Computed values

[LDA] Pb3Sn2HgTe6 (Pm), Sb substituting for Te (next to 5 Pb and 1 Sn), 1 in 12 (remark: doubtful: it includes the strain energy of another functional's geometry): ΔE_sub = 0.8 eV
[PBEsol] chalcopyrite-type CuN₂P, Cr substituting for P (Cr_{P}), 1 out of 8: ΔE_sub = 0.2 eV
[r2SCAN] tetragonal intermetallic SrRuSn₃ (I4mm), Al substituting for Sn (Al_{Sn}) (6-fold site), 1 out of 15: ΔE_sub = 0.0 eV
[PBEsol] CoAl2 (P4/mmm), Ge substituting for Al, 1 in 16: ΔE_sub = 0.4 eV
[HSE06] monoclinic AsBi₂SbSc₄ (P2/m), S substituting for Sb (S_{Sb}), 1 out of 4 (remark: doubtful: it includes the strain energy of another functional's geometry): ΔE_sub = -1.6 eV
[PBEsol] 1T-HfTe2 (P-3m1), K substituting for Hf, 1 in 9 (remark: doubtful: it includes the strain energy of another functional's geometry): ΔE_sub = 3.0 eV
[PET-OMat-S (machine-learned potential)] monoclinic PdNb₂S₆ (palladium niobium sulfide) (C2/m), Bi substituting for S (Bi_{S}) (site 2 of 3), 1 out of 18 (remark: doubtful: it includes the strain energy of another functional's geometry): ΔE_sub = 1.5 eV
[vdW-DF-C09] trigonal BaMgNa₂O₈P₂ (P-3), N substituting for O (N_{O}) (5-fold site), 1 out of 24 (remark: doubtful: it includes the strain energy of another functional's geometry): ΔE_sub = 5.1 eV
[SevenNet-0 (machine-learned potential)] cubic intermetallic RuNi₇ (Fm-3m), Pd substituting for Ru (Pd_{Ru}), 1 out of 4: ΔE_sub = 0.0 eV
[MS-PBEl] Y2Sc6O (Fm-3m), Hf substituting for Y, 1 in 8 (remark: doubtful: it includes the strain energy of another functional's geometry): ΔE_sub = 0.0 eV
[LDA] cubic CuF₃ (copper fluoride) (Im-3), Pt substituting for Cu (Pt_{Cu}), 1 out of 8 (remark: doubtful: it includes the strain energy of another functional's geometry): ΔE_sub = -1.4 eV
[HSE06] monoclinic intermetallic Ca₆IrAg₅ (C2/m), Pd substituting for Ag (Pd_{Ag}) (next to 8 Ca), 1 out of 15: ΔE_sub = -1.0 eV
[MACE-MPA-0 (machine-learned potential)] Pd3AuBi6Sb2 (R-3), Hg substituting for Au, 1 in 4: ΔE_sub = 0.8 eV
[LDA] triclinic P₃Se₂TeY₆ (P-1), As substituting for P (As_{P}) (site 2 of 2), 1 out of 9 (remark: doubtful: it includes the strain energy of another functional's geometry): ΔE_sub = 0.3 eV
[HSE06] monoclinic C₂Ge₁₃Sn (Cm), As substituting for Ge (As_{Ge}) (site 1 of 13), 1 out of 39 (remark: doubtful: it includes the strain energy of another functional's geometry): ΔE_sub = 0.8 eV
[r2SCAN] BaV3O8 (P21/m), Ru substituting for V (site 2 of 3), 1 in 12: ΔE_sub = 6.6 eV
[LDA] monoclinic Sc₃In₂GaN₆ (scandium indium gallium nitride) (Pm), Zr substituting for Sc (Zr_{Sc}) (site 3 of 3), 1 out of 12 (remark: doubtful: it includes the strain energy of another functional's geometry): ΔE_sub = 0.6 eV
[LDA] cubic RbVN₂ (rubidium vanadium nitride) (Fd-3m), As substituting for N (As_{N}), 1 out of 16 (remark: doubtful: it includes the strain energy of another functional's geometry): ΔE_sub = 2.5 eV
[PBEsol] TaNO (C2/m), Ir substituting for Ta (next to 3 N and 3 O), 1 in 12 (remark: doubtful: it relaxed to a cell whose proportions differ from the given one's by over 8%): ΔE_sub = 7.6 eV
[PBEsol] rhombohedral NaRhSe₂ (sodium rhodium selenide) (R-3m), Cr substituting for Rh (Cr_{Rh}), 1 out of 7: ΔE_sub = -0.3 eV
[r²SCAN+rVV10] orthorhombic intermetallic Cs₄Au₃Ag (Pmm2), Pd substituting for Ag (Pd_{Ag}), 1 out of 4 (remark: doubtful: it includes the strain energy of another functional's geometry): ΔE_sub = 0.4 eV
[r²SCAN+rVV10] beta-In₂S₃, Hg substituting for In (Hg_{In}) (site 2 of 3), 1 out of 16: ΔE_sub = 2.4 eV
[r²SCAN+rVV10] 3R-InSe, Pt substituting for In (Pt_{In}) (site 2 of 2), 1 out of 14: ΔE_sub = 2.5 eV
[rVV10] rhombohedral Cu₃NbSe₃Te (R3m), S substituting for Te (S_{Te}), 1 out of 4 (remark: doubtful: it includes the strain energy of another functional's geometry): ΔE_sub = -0.9 eV
[mBEEF] L12 Co₃V, W substituting for vanadium (W_{V}), 1 out of 8: ΔE_sub = 0.6 eV
[TM] 4H-ZnS (P63mc), Hf substituting for Zn (site 2 of 2), 1 in 16 (remark: doubtful: it includes the strain energy of another functional's geometry): ΔE_sub = 1.9 eV
[r2SCAN] B2 RuSi, vanadium substituting for Ru, 1 out of 16 (remark: doubtful): ΔE_sub = 1.2 eV
[SevenNet-l3i5 (machine-learned potential)] davemaoite (CaO₃Si) (Pm-3m), Ba substituting for Ca (Ba_{Ca}), 1 out of 8: ΔE_sub = 2.2 eV
[PET-OMat-S (machine-learned potential)] tetragonal intermetallic PdAuSn (I4mm), Cd substituting for Au (Cd_{Au}), 1 out of 9: ΔE_sub = -0.1 eV
[HSE06] tetragonal Rb₂HgSnTe₄ (rubidium mercury tin telluride) (I-42m), Sr substituting for Rb (Sr_{Rb}), 1 out of 8 (remark: doubtful): ΔE_sub = -0.6 eV
[HSE06+D3(BJ)] 6R-Se₂Ta (R3m), N substituting for Se (N_{Se}) (site 3 of 4), 1 out of 16 (remark: doubtful: it includes the strain energy of another functional's geometry): ΔE_sub = 1.2 eV
[r2SCAN] orthorhombic YAgZrS₄ (yttrium silver zirconium sulfide) (Imma), As substituting for S (As_{S}) (next to 1 Ag, 2 Y and 1 Zr), 1 out of 16: ΔE_sub = 3.0 eV